First-principles data

## Fe3Pd4Ni in C2/m, no. 12, Fe-site Al (Al_Fe) (next to 4 Fe and 8 Pd), 1 out of 12
r²SCAN results
cell length a: 5.437 Å
unit-cell parameter b: 5.439 Å
lattice constant c: 7.810 Å
mean dopant–neighbour distance over the 12 closest atoms: 2.702 Å
atomic volume change ΔΩ/Ω_0: 0.256 %

## Sc2InN3 in Cmcm, no. 63, (001) slab, slab thickness = 6.8 Å
HSE results
calculated electronic band gap: 2.53 eV

## Li3H3N2 in Pm
HSE results
calculated widest gap in the density of states around E_F: 3.333 eV
calculated occupied-unoccupied gap: 3.333 eV

## ordered SrMg0.5Zn0.5 in Fm-3m, no. 225, (110) slab, slab thickness = 11.2 Å
HSE results
density of states within about 0.2 eV of the Fermi energy: 0.751 states/eV per atom

## Zr2Pt3Si4 in Cmce, no. 64, (110) slab, slab thickness = 7.6 Å
r²SCAN results
mean distance to the closest neighbouring atom: 2.475 Å
separation of the film's two opposite outermost atomic planes: 6.624 Å
shortest nearest-neighbor distance: 2.350 Å

## Ti2Ru in I4/mmm, no. 139, Ti-site vanadium, 1 out of 18
GGA-PBEsol results
substitution energy: 0.23 eV

## CrMnPd6 in P4/mmm, no. 123, Mn-site Zn (Zn_Mn), 1 out of 4
r2SCAN+rVV10 results
substitution energy: 0.11 eV

## hcp cobalt metal, Ge at a substitutional site (Ge_Co), 1 out of 36
r²SCAN results
cell length a: 2.477 Å
lattice constant c: 4.026 Å
mean dopant–neighbour distance over the 12 closest atoms: 2.511 Å
atomic volume change ΔΩ/Ω_0: 1.087 %